Within DFT-LDA, TaAu (P4/nmm) is found to have a density of states within about 0.2 eV of the Fermi level of 0.783 states/eV per atom.
Within HSE12s+SOC, Hf2S (P63/mmc) (-1.2% (10-10) biaxial strain) (remark: doubtful) is found to have a density of states within about 0.2 eV of the Fermi level of 0.330 states/eV per atom.
RhNiZn2 (P4/mmm) was studied in r2SCAN meta-GGA, where its lattice constant a equals 4.076 Å, its lattice constant c equals 3.013 Å, its density equals 9.700 g/cm³ and its mean distance to the nearest neighbour equals 2.534 Å.
Within DFT (PBEsol), HgSiF6 (R-3) (remark: doubtful) is found to have a hole mass (harmonic mean over directions) of 2.678 m_e.